Computed values

At the r2SCAN level, VCr (Pm-3m) shows a bare conduction-electron plasma energy Ep of 6.48 eV, a lowest plasmon energy of 10.43 eV, a fraction of incident sunlight absorbed by an opaque specimen of 43 %, a T_vis of a 10 nm film of 13 % and a mean imaginary dielectric constant ε₂ due to interband transitions at wavelengths of 800 to 2500 nm of 8.7. At the r2SCAN level, ordered YIr2Ge0.5Si1.5 (P-4m2) shows a bare conduction-electron plasma energy Ep of 4.03 eV, a smallest principal Drude plasma energy ħω_p of 2.18 eV, a lowest plasmon energy of 19.56 eV, a −Re(ε)/Im(ε) at a wavelength of 633 nm of 0.07, a fraction of incident sunlight absorbed by an opaque specimen of 45 % and a T_vis of a 10 nm film of 29 %. According to r2SCAN, NiAuZn6 (P4/mmm) has a bare conduction-electron plasma energy Ep of 7.75 eV, a smallest principal Drude plasma energy ħω_p of 7.03 eV, a lowest plasmon energy of 13.30 eV, a −Re(ε)/Im(ε) at a wavelength of 633 nm of 0.62, a fraction of incident sunlight absorbed by an opaque specimen of 25 % and a T_vis of a 10 nm film of 21 %. According to r2SCAN, Ag3Ga7 (C2/m) has a bare conduction-electron plasma energy Ep of 7.52 eV, a smallest principal Drude plasma energy ħω_p of 6.81 eV, a lowest plasmon energy of 12.52 eV, a −Re(ε)/Im(ε) at a wavelength of 633 nm of 1.3, a fraction of incident sunlight absorbed by an opaque specimen of 16 % and a T_vis of a 10 nm film of 12 %.